1. orthorhombic Be1 Br1 Cl1 in Ima2, no. 46: r2SCAN+rVV10 C11 64.9 GPa, C12 3.6 GPa, C13 6.3 GPa, C22 13.8 GPa, C23 7.7 GPa, C33 15.1 GPa
2. La2PdGe3 in Imm2: DFT-r2SCAN C11 97.0 GPa, C12 64.7 GPa, C13 62.2 GPa, C22 142 GPa, C23 55.0 GPa, C33 178 GPa
3. tetragonal Ba1 Br2 F8 in I-4, no. 82: DFT-r2SCAN C11 33.4 GPa, C12 15.5 GPa, C13 16.8 GPa, C33 22.4 GPa, C44 8.2 GPa, C66 8.2 GPa
4. triclinic Ag2 Mg13 in P-1, no. 2: DFT-r2SCAN C45 3.5 GPa, C46 6.0 GPa, C56 -0.2 GPa